Computed values

Within DFT (r2SCAN), AgSm3SiS7 (P63) (remark: 4f levels left out) is found to have a slope of Eg versus pressure of -22.5 meV/GPa, a calculated volumetric deformation potential of the energy gap of 1.65 eV, a calculated slope of the minimum direct gap vs. ln(V/V0) of 0.91 eV and a hydrostatic bulk modulus of 73.4 GPa.
Within DFT (r2SCAN), Ni3Cs2S4 (Fmmm) is found to have a slope of Eg versus pressure of 4.5 meV/GPa, a calculated volumetric deformation potential of the energy gap of -0.08 eV, a calculated slope of the minimum direct gap vs. ln(V/V0) of -0.15 eV and a hydrostatic bulk modulus of 18.9 GPa.
InNbP2O8 (C2/m) was studied in DFT (r2SCAN), where its slope of Eg versus pressure equals -214 meV/GPa, its calculated volumetric deformation potential of the energy gap equals 4.67 eV, its calculated slope of the minimum direct gap vs. ln(V/V0) equals 5.14 eV and its hydrostatic bulk modulus equals 21.8 GPa.
CaAgCuF6 (P-31c) was studied in DFT (r2SCAN), where its slope of Eg versus pressure equals -28.4 meV/GPa, its calculated volumetric deformation potential of the energy gap equals 1.37 eV, its calculated slope of the minimum direct gap vs. ln(V/V0) equals 1.37 eV, its logarithmic volume derivative of the magnetic moment equals 0.55 and its hydrostatic bulk modulus equals 48.1 GPa.
Within DFT (r2SCAN), HfCa2S4 (Cmmm) is found to have a slope of Eg versus pressure of -35.4 meV/GPa, a calculated volumetric deformation potential of the energy gap of 1.71 eV, a calculated slope of the minimum direct gap vs. ln(V/V0) of 1.71 eV and a hydrostatic bulk modulus of 48.2 GPa.
CrGeVO6 (P42nm) was studied in r²SCAN+U, where its slope of Eg versus pressure equals -9.8 meV/GPa, its calculated volumetric deformation potential of the energy gap equals 2.25 eV, its calculated slope of the minimum direct gap vs. ln(V/V0) equals 2.25 eV, its logarithmic volume derivative of the magnetic moment equals 0.29 and its hydrostatic bulk modulus equals 229 GPa.
Within r²SCAN+rVV10, InCuBaSe3 (Cmcm) is found to have a slope of Eg versus pressure of 46.9 meV/GPa, a calculated volumetric deformation potential of the energy gap of -2.42 eV, a calculated slope of the minimum direct gap vs. ln(V/V0) of -2.42 eV and a hydrostatic bulk modulus of 51.5 GPa.
VCrKCl6 (P-31c) was studied in r²SCAN+U+rVV10, where its slope of Eg versus pressure equals 2.6 meV/GPa, its calculated volumetric deformation potential of the energy gap equals -0.06 eV, its calculated slope of the minimum direct gap vs. ln(V/V0) equals -0.06 eV, its logarithmic volume derivative of the magnetic moment equals 0.04 and its hydrostatic bulk modulus equals 21.4 GPa.
Cu2CoF9 (C2/m) was studied in r²SCAN+U, where its slope of Eg versus pressure equals 21.0 meV/GPa, its calculated volumetric deformation potential of the energy gap equals -2.42 eV, its calculated slope of the minimum direct gap vs. ln(V/V0) equals -2.34 eV, its logarithmic volume derivative of the magnetic moment equals 0.06 and its hydrostatic bulk modulus equals 115 GPa.
Within DFT (r2SCAN), pseudowollastonite-type BaGeO3 is found to have a slope of Eg versus pressure of 47.5 meV/GPa, a calculated volumetric deformation potential of the energy gap of -2.90 eV, a calculated slope of the minimum direct gap vs. ln(V/V0) of -3.14 eV and a hydrostatic bulk modulus of 60.9 GPa.
RbCuAu2S2 (C2/m) was studied in r²SCAN+rVV10, where its slope of Eg versus pressure equals -72.5 meV/GPa, its calculated volumetric deformation potential of the energy gap equals 1.34 eV and its hydrostatic bulk modulus equals 18.5 GPa.
Mn3P2O8 (P21/c) was studied in r²SCAN+U, where its slope of Eg versus pressure equals 7.0 meV/GPa, its calculated volumetric deformation potential of the energy gap equals -0.44 eV, its calculated slope of the minimum direct gap vs. ln(V/V0) equals -0.38 eV, its logarithmic volume derivative of the magnetic moment equals 0.02 and its hydrostatic bulk modulus equals 62.6 GPa.
Within r²SCAN+U, AlGaCoO4 (P4122) is found to have a slope of Eg versus pressure of 22.3 meV/GPa, a calculated volumetric deformation potential of the energy gap of -4.54 eV, a calculated slope of the minimum direct gap vs. ln(V/V0) of -4.54 eV, a logarithmic volume derivative of the magnetic moment of 0.03 and a hydrostatic bulk modulus of 204 GPa.
Within r²SCAN+rVV10, C9H9F3N2O3S (P21) is found to have a slope of Eg versus pressure of -33.9 meV/GPa, a calculated volumetric deformation potential of the energy gap of 0.52 eV, a calculated slope of the minimum direct gap vs. ln(V/V0) of 0.48 eV and a hydrostatic bulk modulus of 15.4 GPa.
C12H16NiO2S8 (P-1) was studied in r²SCAN+rVV10, where its slope of Eg versus pressure equals -65.5 meV/GPa, its calculated volumetric deformation potential of the energy gap equals 0.76 eV, its calculated slope of the minimum direct gap vs. ln(V/V0) equals 0.76 eV and its hydrostatic bulk modulus equals 11.6 GPa.
Within r²SCAN+U, VMg2O3 (P-3m1) is found to have a slope of Eg versus pressure of 36.8 meV/GPa, a calculated volumetric deformation potential of the energy gap of -6.32 eV, a calculated slope of the minimum direct gap vs. ln(V/V0) of -6.80 eV, a logarithmic volume derivative of the magnetic moment of 0.30 and a hydrostatic bulk modulus of 172 GPa.
Within r²SCAN+rVV10, YPSe3S (P-1) is found to have a slope of Eg versus pressure of -120 meV/GPa, a calculated volumetric deformation potential of the energy gap of 1.95 eV, a calculated slope of the minimum direct gap vs. ln(V/V0) of 2.65 eV and a hydrostatic bulk modulus of 16.2 GPa.
C4H7N5O (P-1) was studied in r²SCAN+rVV10, where its slope of Eg versus pressure equals -135 meV/GPa, its calculated volumetric deformation potential of the energy gap equals 2.38 eV, its calculated slope of the minimum direct gap vs. ln(V/V0) equals 0.93 eV and its hydrostatic bulk modulus equals 17.7 GPa.
Within r²SCAN+rVV10, C8H10BrN3O2 (Cc) is found to have a slope of Eg versus pressure of -28.0 meV/GPa, a calculated volumetric deformation potential of the energy gap of 0.48 eV, a calculated slope of the minimum direct gap vs. ln(V/V0) of 0.19 eV and a hydrostatic bulk modulus of 17.1 GPa.
Within r²SCAN+rVV10, α-TiNI is found to have a slope of Eg versus pressure of -28.8 meV/GPa, a calculated volumetric deformation potential of the energy gap of 0.94 eV, a calculated slope of the minimum direct gap vs. ln(V/V0) of 0.94 eV and a hydrostatic bulk modulus of 32.6 GPa.
Ba3Pb(SO4)4 (Pm) was studied in DFT (r2SCAN), where its slope of Eg versus pressure equals 115 meV/GPa, its calculated volumetric deformation potential of the energy gap equals -6.78 eV, its calculated slope of the minimum direct gap vs. ln(V/V0) equals -6.58 eV and its hydrostatic bulk modulus equals 59.2 GPa.
SbAs3Se6 (P21/m) was studied in r²SCAN+rVV10, where its slope of Eg versus pressure equals -1.7 meV/GPa, its calculated volumetric deformation potential of the energy gap equals 0.04 eV, its calculated slope of the minimum direct gap vs. ln(V/V0) equals 0.90 eV and its hydrostatic bulk modulus equals 23.9 GPa.
MnSb4SeS6 (C2/m) was studied in r²SCAN+rVV10, where its slope of Eg versus pressure equals -51.9 meV/GPa, its calculated volumetric deformation potential of the energy gap equals 1.48 eV, its calculated slope of the minimum direct gap vs. ln(V/V0) equals 1.48 eV, its logarithmic volume derivative of the magnetic moment equals 0.04 and its hydrostatic bulk modulus equals 28.6 GPa.
Sn2Pt2VSc (Pmn21) was studied in DFT (r2SCAN), where its slope of Eg versus pressure equals 10.3 meV/GPa, its calculated volumetric deformation potential of the energy gap equals -1.27 eV, its calculated slope of the minimum direct gap vs. ln(V/V0) equals -2.66 eV, its logarithmic volume derivative of the magnetic moment equals 4.49 and its hydrostatic bulk modulus equals 123 GPa.